{"formula": "tetragonal diplatinum silicide", "case": "point defect Pd_Pt, sublattice concentration 1/16", "xc": "PBEsol", "substitution energy E_sub [eV]": 0.1}
{"formula": "Na3PaF8", "sg": "I4/mmm", "case": "Sr substituting for Na (site 1 of 2), 1 in 6", "xc": "PBEsol", "substitution energy E_sub [eV]": -1.9}
{"formula": "Ga3Te4", "sg": "I41/amd", "case": "Ge substituting for Ga (6-fold site), 1 in 12", "xc": "PBEsol", "substitution energy E_sub [eV]": 0.3}
{"formula": "GeBi2Te4", "sg": "R-3m", "case": "Sb substituting for Te (3-fold site), 1 in 16", "xc": "LAK", "remark": "doubtful: it includes the strain energy of another functional's geometry", "substitution energy E_sub [eV]": 0.9}
{"formula": "GaIn3O6", "sg": "R3, No. 146", "case": "point defect F_O (site 2 of 2), sublattice concentration 1/24", "xc": "SevenNet-0 (machine-learned potential)", "substitution energy E_sub [eV]": -0.6}
{"formula": "zinc-blende gallium(III) antimonide", "sg": "F-43m, No. 216", "case": "point defect In_Ga, sublattice concentration 1/16", "xc": "r2SCAN", "substitution energy E_sub [eV]": 0.1}
{"formula": "lithium hexafluorophosphate", "sg": "R-3, No. 148", "case": "point defect As_P, ε_biaxial = +3%, strain plane (0001) in the ordered-cell basis, doping level 1/4", "xc": "PBE", "remark": "doubtful", "substitution energy E_sub [eV]": 2.8}
{"formula": "In2AlP2Sb", "sg": "I-4m2", "case": "Ge substituting for In, 1 in 10", "xc": "vdW-DF-cx", "remark": "doubtful: it includes the strain energy of another functional's geometry", "substitution energy E_sub [eV]": 0.8}
{"formula": "Ga4Se3S", "sg": "P3m1, No. 156", "case": "point defect Br_S, sublattice concentration 1/4", "xc": "PBE+D3(BJ)", "substitution energy E_sub [eV]": 1.0}
{"formula": "platinum disulphide", "sg": "P-3m1, No. 164", "case": "point defect Cl_S, doped at 1 in 18, biaxially strained by -0.8% in the (0001) plane", "xc": "r2SCAN", "remark": "doubtful: it includes the strain energy of another functional's geometry", "substitution energy E_sub [eV]": 0.5}
{"formula": "Al2PAs", "sg": "P-4m2, No. 115", "case": "point defect Ge_P, sublattice concentration 1/8", "xc": "SevenNet-l3i5 (machine-learned potential)", "substitution energy E_sub [eV]": 1.6}
{"formula": "AlScIn2O6", "sg": "P-6m2, No. 187", "case": "point defect Cl_O (next to 1 Al), sublattice concentration 1/18", "xc": "SevenNet-0+D3(BJ) (machine-learned potential)", "substitution energy E_sub [eV]": 3.3}
{"formula": "HfWTi2O8", "sg": "Cmm2", "case": "Bi substituting for Ti (site 2 of 2), 1 in 4", "xc": "RPBE", "remark": "doubtful: it includes the strain energy of another functional's geometry", "substitution energy E_sub [eV]": 5.0}
{"formula": "TiHf4C5", "sg": "C2/m, No. 12", "case": "point defect Sc_Hf (site 2 of 2), sublattice concentration 1/12", "xc": "r2SCAN", "remark": "doubtful", "substitution energy E_sub [eV]": 1.1}
{"formula": "CrMo3CN3", "sg": "P3m1, No. 156", "case": "point defect O_C, sublattice concentration 1/4", "xc": "PBEsol", "substitution energy E_sub [eV]": -1.4}
{"formula": "HfTi3CN3", "sg": "R3m, No. 160", "case": "point defect Zr_Hf, sublattice concentration 1/4", "xc": "r2SCAN+SOC", "remark": "doubtful: it includes the strain energy of another functional's geometry", "substitution energy E_sub [eV]": 0.0}
{"formula": "La3Si2", "sg": "P4/mbm, No. 127", "case": "point defect Al_Si, sublattice concentration 1/12", "xc": "PBEsol", "substitution energy E_sub [eV]": 1.0}
{"formula": "Al2TaZr3C2", "sg": "P3m1, No. 156", "case": "point defect O_C (next to 6 Zr), sublattice concentration 1/8", "xc": "MACE-MPA-0 (machine-learned potential)", "substitution energy E_sub [eV]": -3.2}
{"formula": "Mo2SSeTe2", "sg": "P3m1", "case": "Sb substituting for Mo (next to 6 Te), 1 in 8", "xc": "vdW-DF-C09", "remark": "doubtful: it includes the strain energy of another functional's geometry", "substitution energy E_sub [eV]": 3.0}
{"formula": "MgGeP2", "sg": "Pna21", "case": "Ga substituting for Ge, 1 in 8", "xc": "PW91", "remark": "doubtful: it includes the strain energy of another functional's geometry", "substitution energy E_sub [eV]": 0.3}
{"formula": "Y2GeSiO7", "sg": "Cm", "case": "N substituting for O (site 1 of 5), 1 in 21", "xc": "vdW-DF2", "remark": "doubtful: it includes the strain energy of another functional's geometry", "substitution energy E_sub [eV]": 4.6}
{"formula": "InGaAl2O6", "sg": "R3", "case": "Cd substituting for In, 1 in 4", "xc": "PBE", "substitution energy E_sub [eV]": 2.9}
{"formula": "Si3Ge", "sg": "Imm2, No. 44", "case": "point defect P_Ge, sublattice concentration 1/8", "xc": "MACE-MPA-0 (machine-learned potential)", "substitution energy E_sub [eV]": -0.1}
{"formula": "ZnMgGe2O6", "sg": "R3, No. 146", "case": "point defect Au_Zn, sublattice concentration 1/4", "xc": "PBE+D3(BJ)", "remark": "doubtful: it includes the strain energy of another functional's geometry", "substitution energy E_sub [eV]": 5.2}